When GaNiCoTi(110) surface (F-43m, cubic) (film 8.2 angstroms in thickness) is calculated with MACE-MPA-0 (machine-learned potential), the surface energy is 1.75 J/m².
We ran TASK on InSc2YN4 (P2/m, monoclinic) and found that its mean electron mass is 0.36 electron masses.
When DyRbO2(11-20) surface (R-3m, rhombohedral) (film 3.5 angstroms in thickness) is calculated with r2SCAN, the largest spin moment on one atom is 4.860 μB.
When S incorporated on the Te sublattice (site 1 of 2) in titanium(IV) telluride (P63mc, hexagonal) (1 of 16 replaced) is calculated with optPBE-vdW, the substitution energy is -1.13 eV.